First-principles data

LDA predicts that Cs2SiH6 (Fm-3m, No. 225) has a C44 of 11.16 GPa, a VRH Poisson's ratio of 0.309, a longitudinal sound speed in the polycrystalline material of 3.213 km s⁻¹, a vt (polycrystal) of 1.690 km s⁻¹ and a Debye temperature from elastic wave velocities of 226.6 K.
PET-OMat-S (machine-learned potential) predicts that MnCoAl (I4mm) (remark: doubtful: it relaxed to a cell whose proportions differ from the given one's by over 8%) has a C44 of 104.9 GPa, a VRH Poisson's ratio of 0.278, a longitudinal sound speed in the polycrystalline material of 5.946 km s⁻¹, a vt (polycrystal) of 3.296 km s⁻¹ and a Debye temperature from elastic wave velocities of 470.1 K.
PET-OMat-S (machine-learned potential) predicts that Li3BiO4 (I-42m, No. 121) has a C44 of 44.77 GPa and a VRH Poisson's ratio of 0.270.
SevenNet-l3i5 (machine-learned potential) gives ordered ZnSe0.2Te0.8 (I-4m2, No. 119) a C44 of 29.38 GPa, a VRH Poisson's ratio of 0.316, a longitudinal sound speed in the polycrystalline material of 3.726 km s⁻¹, a vt (polycrystal) of 1.933 km s⁻¹ and a Debye temperature from elastic wave velocities of 211.3 K.
PET-OMat-S (machine-learned potential) predicts that Co4CdIn3 (P4/mmm, No. 123) (with the lattice vectors of Co4ZnIn3) has a C44 of 98.05 GPa, a VRH Poisson's ratio of 0.329, a longitudinal sound speed in the polycrystalline material of 5.004 km s⁻¹, a vt (polycrystal) of 2.524 km s⁻¹ and a Debye temperature from elastic wave velocities of 346.5 K.
MACE-MPA-0 (machine-learned potential) gives AgInSeTe (R3m) a C44 of 9.81 GPa, a VRH Poisson's ratio of 0.394, a longitudinal sound speed in the polycrystalline material of 3.093 km s⁻¹, a vt (polycrystal) of 1.292 km s⁻¹ and a Debye temperature from elastic wave velocities of 136.8 K.
MACE-MPA-0 (machine-learned potential) gives SrLi4Ge3 (P4/mmm, No. 123) a C44 of 17.49 GPa, a VRH Poisson's ratio of 0.236, a longitudinal sound speed in the polycrystalline material of 3.723 km s⁻¹, a vt (polycrystal) of 2.188 km s⁻¹ and a Debye temperature from elastic wave velocities of 260.3 K.
MACE-MPA-0 (machine-learned potential) gives Sr2ZrAu3Sb4 (P-4m2, No. 115) a C44 of 9.21 GPa, a VRH Poisson's ratio of 0.396, a longitudinal sound speed in the polycrystalline material of 3.095 km s⁻¹, a vt (polycrystal) of 1.286 km s⁻¹ and a Debye temperature from elastic wave velocities of 145.2 K.
EAM (force field) predicts that Zr4Cu3 (I4/mmm, No. 139) has a C44 of 58.59 GPa, a VRH Poisson's ratio of 0.343, a longitudinal sound speed in the polycrystalline material of 4.606 km s⁻¹, a vt (polycrystal) of 2.253 km s⁻¹ and a Debye temperature from elastic wave velocities of 291.1 K.
PET-MAD-S 1.6 (machine-learned potential) predicts that BeAg2SnSe4 (I-42m, No. 121) has a C44 of 24.35 GPa, a VRH Poisson's ratio of 0.336, a longitudinal sound speed in the polycrystalline material of 3.743 km s⁻¹, a vt (polycrystal) of 1.860 km s⁻¹ and a Debye temperature from elastic wave velocities of 214.0 K.
PET-OMat-S (machine-learned potential) predicts that CoPt4Ni2Cu (P4mm, No. 99) has a C44 of 101.0 GPa, a VRH Poisson's ratio of 0.319, a longitudinal sound speed in the polycrystalline material of 4.402 km s⁻¹, a vt (polycrystal) of 2.271 km s⁻¹ and a Debye temperature from elastic wave velocities of 318.1 K.
SevenNet-l3i5 (machine-learned potential) gives Ti5Se4 (I4/m, No. 87) a C44 of 48.40 GPa, a VRH Poisson's ratio of 0.316, a longitudinal sound speed in the polycrystalline material of 4.791 km s⁻¹, a vt (polycrystal) of 2.485 km s⁻¹ and a Debye temperature from elastic wave velocities of 313.0 K.
PBEsol predicts that Hf3Sn (Pm-3m) has a C44 of 86.13 GPa, a VRH Poisson's ratio of 0.310, a longitudinal sound speed in the polycrystalline material of 3.828 km s⁻¹, a vt (polycrystal) of 2.009 km s⁻¹ and a Debye temperature from elastic wave velocities of 242.5 K.
MACE-MPA-0 (machine-learned potential) predicts that BaPtIrSi2 (I-4m2) (remark: doubtful: it relaxed to a cell whose proportions differ from the given one's by over 8%) has a C44 of 44.56 GPa, a VRH Poisson's ratio of 0.267, a longitudinal sound speed in the polycrystalline material of 3.512 km s⁻¹, a vt (polycrystal) of 1.979 km s⁻¹ and a Debye temperature from elastic wave velocities of 236.1 K.
PET-OMat-S (machine-learned potential) predicts that hR24-tungsten triboride (R-3m, No. 166) has a C44 of 245.8 GPa, a VRH Poisson's ratio of 0.197, a longitudinal sound speed in the polycrystalline material of 7.863 km s⁻¹, a vt (polycrystal) of 4.832 km s⁻¹ and a Debye temperature from elastic wave velocities of 756.6 K.
EAM (force field) gives Ta5Ni (P4/mmm, No. 123) a C44 of 76.35 GPa, a VRH Poisson's ratio of 0.345, a longitudinal sound speed in the polycrystalline material of 3.927 km s⁻¹, a vt (polycrystal) of 1.911 km s⁻¹ and a Debye temperature from elastic wave velocities of 250.1 K.
PBEsol gives Y2Co2In (P4/mbm, No. 127) a C44 of 55.92 GPa, a VRH Poisson's ratio of 0.306, a longitudinal sound speed in the polycrystalline material of 4.525 km s⁻¹, a vt (polycrystal) of 2.392 km s⁻¹ and a Debye temperature from elastic wave velocities of 298.0 K.
PET-MAD-S 1.6 (machine-learned potential) gives LuCuHgAs2 (P3m1, No. 156) a C44 of 22.51 GPa, a VRH Poisson's ratio of 0.311, a longitudinal sound speed in the polycrystalline material of 3.404 km s⁻¹, a vt (polycrystal) of 1.783 km s⁻¹ and a Debye temperature from elastic wave velocities of 212.3 K.
PET-OMat-S (machine-learned potential) predicts that V8Re (I4/mmm, No. 139) has a C44 of 17.61 GPa, a VRH Poisson's ratio of 0.421, a longitudinal sound speed in the polycrystalline material of 5.325 km s⁻¹, a vt (polycrystal) of 1.964 km s⁻¹ and a Debye temperature from elastic wave velocities of 278.4 K.
r2SCAN gives B6PBi3Sb2 (P3m1, No. 156) a C44 of 72.26 GPa, a VRH Poisson's ratio of 0.179, a longitudinal sound speed in the polycrystalline material of 5.247 km s⁻¹, a vt (polycrystal) of 3.281 km s⁻¹ and a Debye temperature from elastic wave velocities of 408.5 K.
r2SCAN predicts that La2Zn5Al3 (P-4m2, No. 115) has a C44 of 55.47 GPa, a VRH Poisson's ratio of 0.262, a longitudinal sound speed in the polycrystalline material of 4.821 km s⁻¹, a vt (polycrystal) of 2.739 km s⁻¹ and a Debye temperature from elastic wave velocities of 334.4 K.
PET-MAD-S 1.6 (machine-learned potential) predicts that Pd4Ag2ZnHg (P4/mmm, No. 123) has a C44 of 65.17 GPa, a VRH Poisson's ratio of 0.369, a longitudinal sound speed in the polycrystalline material of 3.822 km s⁻¹, a vt (polycrystal) of 1.742 km s⁻¹ and a Debye temperature from elastic wave velocities of 232.0 K.
PBEsol predicts that InGaPSb (P-4m2) has a C44 of 35.90 GPa, a VRH Poisson's ratio of 0.283, an empirically estimated Vickers hardness of 4.417 GPa, a longitudinal sound speed in the polycrystalline material of 4.303 km s⁻¹, a vt (polycrystal) of 2.369 km s⁻¹ and a Debye temperature from elastic wave velocities of 262.5 K.
MACE-MPA-0 (machine-learned potential) gives Fe5RhPt2 (I4/mmm, No. 139) a C44 of 113.2 GPa, a VRH Poisson's ratio of 0.344, a longitudinal sound speed in the polycrystalline material of 5.007 km s⁻¹, a vt (polycrystal) of 2.438 km s⁻¹ and a Debye temperature from elastic wave velocities of 342.8 K.
PET-OMAD-S (machine-learned potential) predicts that Ta3Ir2 (P4/mmm, No. 123) has a C44 of 86.43 GPa, a VRH Poisson's ratio of 0.372, a longitudinal sound speed in the polycrystalline material of 4.220 km s⁻¹, a vt (polycrystal) of 1.905 km s⁻¹ and a Debye temperature from elastic wave velocities of 253.1 K.
MACE-MPA-0 (machine-learned potential) predicts that Sc3CoGa (P63/mmc, No. 194) has a C44 of 48.99 GPa, a VRH Poisson's ratio of 0.268, a longitudinal sound speed in the polycrystalline material of 5.359 km s⁻¹, a vt (polycrystal) of 3.017 km s⁻¹ and a Debye temperature from elastic wave velocities of 371.0 K.
PET-OMat-S (machine-learned potential) predicts that Mg2Zn5S5Se2 (R3m, No. 160) has a C44 of 21.40 GPa, a VRH Poisson's ratio of 0.309, a longitudinal sound speed in the polycrystalline material of 5.039 km s⁻¹, a vt (polycrystal) of 2.648 km s⁻¹ and a Debye temperature from elastic wave velocities of 314.6 K.
PET-MAD-S 1.6+D3(BJ) (machine-learned potential) predicts that La2Se2HF (P-6m2, No. 187) has a C44 of 42.78 GPa, a VRH Poisson's ratio of 0.262, a longitudinal sound speed in the polycrystalline material of 4.649 km s⁻¹, a vt (polycrystal) of 2.639 km s⁻¹ and a Debye temperature from elastic wave velocities of 320.5 K.
MACE-MPA-0 (machine-learned potential) gives Ge3Si8C (P3m1, No. 156) a C44 of 38.91 GPa, a VRH Poisson's ratio of 0.276, an empirically estimated Vickers hardness of 6.514 GPa, a longitudinal sound speed in the polycrystalline material of 6.554 km s⁻¹, a vt (polycrystal) of 3.647 km s⁻¹ and a Debye temperature from elastic wave velocities of 450.1 K.
r2SCAN gives TiSiSe (P4/nmm) (remark: doubtful: it relaxed to a cell whose proportions differ from the given one's by over 8%) a C44 of 40.75 GPa, a VRH Poisson's ratio of 0.165, a longitudinal sound speed in the polycrystalline material of 4.978 km s⁻¹, a vt (polycrystal) of 3.153 km s⁻¹ and a Debye temperature from elastic wave velocities of 398.2 K.
PBEsol gives HfFe4Ag (F-43m) a C44 of 113.0 GPa, a maximum atom-resolved spin moment of 1.750 μ_B, a VRH Poisson's ratio of 0.261, a longitudinal sound speed in the polycrystalline material of 5.282 km s⁻¹, a vt (polycrystal) of 3.002 km s⁻¹ and a Debye temperature from elastic wave velocities of 422.4 K.
PET-OMat-S (machine-learned potential) gives La5TiSe4 (I4/m, No. 87) a C44 of 11.83 GPa, a VRH Poisson's ratio of 0.338, a longitudinal sound speed in the polycrystalline material of 3.662 km s⁻¹, a vt (polycrystal) of 1.811 km s⁻¹ and a Debye temperature from elastic wave velocities of 196.7 K.